Simulation summary

## pyrite platinum pernitride
DFT (r2SCAN) results
shear elastic modulus: 205 GPa
E-modulus: 506 GPa

## Ta$_2$Ca$_4$O$_9$ in P$\bar{3}$c1
r2SCAN+rVV10 results
shear elastic modulus: 58 GPa
E-modulus: 151 GPa

## Y3Cu3Sb4 in I-43d
DFT-PBEsol results
shear elastic modulus: 59 GPa
E-modulus: 144 GPa

## MnBiCa$_2$O$_6$ in Cmc2$_1$
DFT (r2SCAN) results
shear elastic modulus: 33 GPa
E-modulus: 85 GPa

## Cu$_8$Sc$_3$Li in R3m
DFT (r2SCAN) results
shear elastic modulus: 44 GPa
E-modulus: 117 GPa

## Al$_5$Pd$_2$Ba in P4mm
DFT (r2SCAN) results
shear elastic modulus: 36 GPa
E-modulus: 93 GPa

## Rh$_3$Ni$_2$La in P6/mmm
DFT (r2SCAN) results
shear elastic modulus: 74 GPa
E-modulus: 194 GPa

## HfSe$_3$ (hafnium triselenide) in P2$_1$/m
r2SCAN+rVV10 results
shear elastic modulus: 24 GPa
E-modulus: 61 GPa

## BaTe$_2$ (barium ditelluride) in I4/mcm
DFT (r2SCAN) results
shear elastic modulus: 17 GPa
E-modulus: 43 GPa

## Hf$_2$CoN$_2$ in I4/mmm
DFT (r2SCAN) results
shear elastic modulus: 169 GPa
E-modulus: 417 GPa

## SnTi$_3$O$_8$ in Cmmm
r2SCAN+rVV10 results
shear elastic modulus: 112 GPa
E-modulus: 289 GPa

## Ac$_3$S$_4$ in Cmmm
DFT (r2SCAN) results
shear elastic modulus: 26 GPa
E-modulus: 66 GPa

## CdC6O2N10H8 in P21/c
r2SCAN+rVV10 results
shear elastic modulus: 5 GPa
E-modulus: 13 GPa

## CuCo$_4$Ti$_3$ in P4/mmm
DFT (r2SCAN) results
shear elastic modulus: 91 GPa
E-modulus: 231 GPa

## arsenopyrite-type FeSbS
r2SCAN+rVV10 results
shear elastic modulus: 108 GPa
E-modulus: 255 GPa

## NbO$_5$As in P4/n
r2SCAN+rVV10 results
shear elastic modulus: 58 GPa
E-modulus: 135 GPa

## TaAgK$_2$Te$_4$ in Fddd
r2SCAN+rVV10 results
shear elastic modulus: 6 GPa
E-modulus: 15 GPa

## MgTeO$_4$ in P2$_1$/c
r2SCAN+rVV10 results
shear elastic modulus: 98 GPa
E-modulus: 242 GPa

## Cu$_4$Er$_3$Ge$_4$ in Immm
DFT (r2SCAN) results
shear elastic modulus: 77 GPa
E-modulus: 187 GPa

## Ti$_3$Zn$_2$O$_8$ in P6$_3$mc
r2SCAN+U results
shear elastic modulus: 58 GPa
E-modulus: 157 GPa

## KBaBAs2O8 in Cc
DFT (r2SCAN) results
shear elastic modulus: 26 GPa
E-modulus: 68 GPa

## Ru$_3$Sc$_3$Pa in R$\bar{3}$
DFT (r2SCAN) results
shear elastic modulus: 47 GPa
E-modulus: 125 GPa

## YbBr$_2$ (ytterbium(II) bromide) in Pbcn
DFT (r2SCAN) results
shear elastic modulus: 11 GPa
E-modulus: 29 GPa

## InZnAsSe in R3m
DFT (r2SCAN) results
shear elastic modulus: 28 GPa
E-modulus: 72 GPa